Simulation summary

## chalcopyrite GaAlAs₂(110) (I4̄2d), 10.0 Å thick
HISS+SOC results
remark: doubtful: it includes the strain energy of another functional's geometry
γ_surf: 0.84 J/m2

## Sc5HfN4, (100) film, about 13 Å thick (on the ordered crystal's own axes), with Bi for the outermost Sc
DFT-PBEsol results
workfunction: 3.88 eV

## monoclinic PdNb₂Te₆ (C2/m), nanosheet, N = 2 layers
rVV10 results
energy of cleavage: 0.48 J/m2

## SrCaSi (F-43m), neutral Ca-on-Sr antisite, 24-atom cell, from the pure elements
DFT-r2SCAN results
formation enthalpy: -0.09 eV

## orthorhombic ZrNi₅Pt₃ (Imm2)
DFT-PBEsol results
net magnetic moment μ: 0.21 μ_B/atom

## cubic Ti₆CSb₂(111) (Fm3̄m), 14.3 Å thick
r2SCAN+D3(BJ)+SOC results
mean density of states in a window of roughly ±0.2 eV centred on E_F: 0.950 states/eV per atom

## orthorhombic Ba₂PdZn₄Ge₃ (C222), zinc-site gallium (Ga_Zn) (site 1 of 3), 1 out of 12
DFT (LDA) results
mean density of states in a window of roughly ±0.4 eV centred on E_F: 0.278 states/eV per atom

## cubic Co₄GaSe₈(001) (F4̄3m), 5.0 Å thick
HSEsol results
remark: doubtful: it includes the strain energy of another functional's geometry
γ_surf: 0.72 J/m2

## trigonal Ti₂AgCu₃(112̄0) (P3m1), 6.7 Å thick
DFT-HSE06 results
mean density of states in a window of roughly ±0.2 eV centred on E_F: 0.481 states/eV per atom

## PtPd2Cu (Cmcm)
DFT-r2SCAN results
mean density of states in a window of roughly ±0.2 eV centred on E_F: 1.445 states/eV per atom

## tetragonal Ba₄SbTe₂Br (I4/mmm)
MACE-MPA-0 (machine-learned potential) results
E_f: -1.70 eV/atom

## hexagonal IrAl₃ (P6₃/mmc), aluminum-site lead (Pb_Al) (3-fold site), doped with 1.85% lead
DFT-r2SCAN results
mean density of states in a window of roughly ±0.4 eV centred on E_F: 0.157 states/eV per atom

## monoclinic Sc₅As₄Se (C2/m)
DFT-r2SCAN results
unit cell dimension a: 6.696 Å
lattice constant b: 19.36 Å
cell parameter along the c axis: 3.870 Å

## Fe5Ni3 (R3m), Mo substituting for Fe (site 2 of 5), 20% Mo
PBEsol+DMFT results
maximum long-time d-shell magnetic moment in the paramagnetic phase: 2.001 Bohr magnetons
largest equal-time local magnetic moment of any d shell: 2.483 Bohr magnetons

## triclinic Ba₅Sr₄Ca₄ (P1̄), strontium-site lanthanum (La_Sr), 1 out of 8
DFT-HSE06 results
mean density of states in a window of roughly ±0.4 eV centred on E_F: 1.168 states/eV per atom

## tetragonal Y₃PdAg₂ (P4/mmm), palladium-site platinum (Pt_Pd), 1 out of 4
DFT-r2SCAN results
substitutional energy: -0.90 eV

## monoclinic Ca₃EuBi₂Sb₄ (Cm)
DFT-r2SCAN results
remark: doubtful: it includes the strain energy of another functional's geometry
alloy formation enthalpy from the Immm parent compounds Ca₂BiSb₂ and Eu₂BiSb₂: -0.829 meV atom⁻¹

## hexagonal La₂Cu₃Si(101̄0) (P6₃/mmc), 14.3 Å thick
DFT-r2SCAN results
mean density of states in a window of roughly ±0.2 eV centred on E_F: 0.542 states/eV per atom

## orthorhombic WPt₅(010) (Cmmm), 5.9 Å thick
optB88-vdW results
calculated bandgap energy: 0.00 eV

## CoGaGe, (110) surface slab, ~10 Å thick, indexed on the ordered crystal's axes, outermost Co replaced by Fe
DFT-PBEsol results
net magnetic moment μ: 0.21 μ_B/atom

## TiCo3 (I4/mmm), (100) surface, 5.3 Å film
DFT-PBEsol results
mean density of states in a window of roughly ±0.2 eV centred on E_F: 1.405 states/eV per atom
spin polarization near the Fermi level: -59.25 %
largest atomic spin magnetic moment: 1.558 Bohr magnetons

## stannite-type Cu₂ZnSnSe₄
DFT-HSE06 results
remark: doubtful
calculated largest gap near E_F: 0.714 eV
expt.: Cu2ZnSnSe4 (kesterite, I-4): band gap 1.05 eV (direct, at zone centre, diffuse reflectance and transmission)

## trigonal Ag₂HfCl₆ (P3̄1m)
r2SCAN+D3(BJ) results
calculated minimum direct band gap: 3.048 eV

## orthorhombic Ti₂Cu₃Al (Cmmm)
DFT-r2SCAN results
unit cell dimension a: 4.155 Å
lattice constant b: 12.79 Å
cell parameter along the c axis: 3.136 Å
mass density: 6.247 g/cc
nearest-neighbor distance averaged over all atoms: 2.550 Å
shortest interatomic contact: 2.488 Å